First-principles data

C22H26Cl2N6Pd (#2) was studied in r²SCAN+rVV10 shifted to the HSE06 gap, where its energy at which direct absorption first reaches 10 per micrometre equals 4.75 eV.
Within HSE06 + spin-orbit coupling, hexagonal antiperovskite Ba3BiN is found to have an intrinsic electrical conductivity divided by the relaxation time at 600 K of 0.00026 ×10¹⁸ per Ω m s and an intrinsic electrical conductivity divided by the relaxation time at 900 K of 0.013 ×10¹⁸ per Ω m s.
The Mössbauer signal from 197Au nuclei in Au2LaPdZn2 (#65) was studied in r²SCAN, where its gold quadrupole splitting Δ equals -1.55 mm/s, its Vzz at the Au nucleus equals -14.4 ×10²¹ V/m² and its EFG asymmetry parameter η at the Au site equals 0.35.
Within r²SCAN, CaGe2IrLa (#12) is found to have an EFG asymmetry parameter η at the La site of 0.67.
Within r²SCAN with HSE06 band edges, Cl_O in spinel zinc indate (at the chemical potential limit most favorable to the defect) (remark: further charges may be stable) is found to have a midgap formation energy of -0.53 eV.
CuNi3Pd4 (#12) was studied in r²SCAN + spin-orbit coupling, where its μ₀H_a equals 1.6 T.
Within r²SCAN, F2Hg3S2 (#199) is found to have a Vzz at the Hg nucleus of -54.0 ×10²¹ V/m², an EFG asymmetry parameter η at the Hg site of 0.32, a magnitude of CQ(Hg) of 505 MHz and a highest Hg NQR frequency of 257 MHz.
ScRu2IrC (P4/mmm) was studied in r²SCAN, where its Vzz at the Ir nucleus equals -9.79 ×10²¹ V/m², its EFG asymmetry parameter η at the Ir site equals 0.00, its magnitude of CQ(Ir) equals 193 MHz and its highest Ir NQR frequency equals 96.5 MHz.
Within r²SCAN, Au4Ge4Y3 (#71) is found to have a Vzz at the Au nucleus of -8.77 ×10²¹ V/m², an EFG asymmetry parameter η at the Au site of 0.87, a magnitude of CQ(Au) of 116 MHz and a highest Au NQR frequency of 64.9 MHz.
Within r²SCAN, CGa3N3Si (#6) is found to have a one-dimensional rms displacement of Ga atoms at 0 K of 0.035 Å, a one-dimensional rms displacement of Si atoms at 0 K of 0.039 Å, a one-dimensional rms displacement of C atoms at 0 K of 0.048 Å and a one-dimensional rms displacement of N atoms at 0 K of 0.048 Å.
Within r²SCAN, strontium sulfate (#14) (300 K) is found to have a κ_lat (a axis) of 2.4 W/m-K, a lattice thermal conductivity along [010] of 1.8 W/m-K and a lattice thermal conductivity κl in the c direction of 2.1 W/m-K. When SrSO4 (celestite, Pnma) is measured, the thermal conductivity is 1.88 W/(m K) (single crystal, 273 K, crystal orientation unknown).
V3Cr3Sn2 (R32) was studied in r²SCAN, where its paramagnetic Curie temperature θp equals -3000 K.
Within r²SCAN with HSE06 band edges, La_Ba in BaIn2O4 (#14) (Wyckoff position 4e (0.25, 0.74, 0.31), at the chemical potential limit most favorable to the defect) (remark: further charges may be stable) is found to have a defect formation energy ΔHD,q (q = +1, EF = EV) of -2.34 eV and a defect formation energy ΔHD,q (q = 0, EF = EV) of 0.36 eV.
Br2F2Os (#65) was studied in r²SCAN + spin-orbit coupling, where its orbital moment of Os for c-axis magnetisation equals 0.064 Bohr magnetons, its orbital moment of F for c-axis magnetisation equals 0.018 Bohr magnetons, its orbital magnetic moment of osmium with spins along the b axis equals 0.045 Bohr magnetons and its orbital magnetic moment of fluorine with spins along the b axis equals 0.018 Bohr magnetons.
BIr6Pa2 (#225) was studied in r²SCAN, where its Vzz at the Ir nucleus equals -11.9 ×10²¹ V/m², its EFG asymmetry parameter η at the Ir site equals 0.00, its magnitude of CQ(Ir) equals 234 MHz and its highest Ir NQR frequency equals 117 MHz.
Within r²SCAN, AgGa11In17 (#8) is found to have an E above hull of 65 meV per atom.
Within r²SCAN + spin-orbit coupling, MgO7P2V (#5) is found to have a mL(V) with the spin axis along [0.02 0 1] of -0.029 Bohr magnetons.
Ba2PtIrO6 (C2/m) was studied in r²SCAN, where its SOC-corrected formation energy equals -1.741 eV per atom.
GaHfIn2 (#139) was studied in r²SCAN, where its E above hull equals 50 meV per atom.
Within r²SCAN, CsCrOsO6 (P312) is found to have a Vzz at the Os nucleus of 8.11 ×10²¹ V/m², an EFG asymmetry parameter η at the Os site of 0.26, a magnitude of CQ(Os) of 169 MHz and a highest Os NQR frequency of 85.3 MHz.
The 193Ir Mössbauer spectrum of Sr2IrInN (P4/mmm) was studied in r²SCAN, where its iridium quadrupole splitting Δ equals -7.46 mm/s, its Vzz at the Ir nucleus equals -48.4 ×10²¹ V/m² and its EFG asymmetry parameter η at the Ir site equals 0.00.
The Mössbauer signal from 193Ir nuclei in CrIr3Na4S8 (#166) was studied in r²SCAN, where its iridium quadrupole splitting Δ equals 1.49 mm/s, its Vzz at the Ir nucleus equals 8.48 ×10²¹ V/m² and its EFG asymmetry parameter η at the Ir site equals 0.95.
Within r²SCAN + spin-orbit coupling, hole carriers in GaSb3SnZn (#44) (remark: The undoped crystal's own electrons and holes change the coefficient by 10 μV/K or more up to 10¹⁹ per cm³ at 300 K, up to 10²⁰ at 600 K and up to 10²⁰ at 900 K, and the second set's often at heavier doping and lower temperature too. Those values, of which some even have their sign reversed, hang on the gap, and on giving electrons and holes the same relaxation time. r2SCAN can close a real gap) is found to have a maximum power factor divided by relaxation time at 900 K of 35 ×10¹⁰ W/(m K² s).
Within r²SCAN+rVV10, magnesium telluride (#160) is found to have a one-dimensional rms displacement of Mg atoms at 298 K of 0.145 Å and a one-dimensional rms displacement of Te atoms at 298 K of 0.134 Å.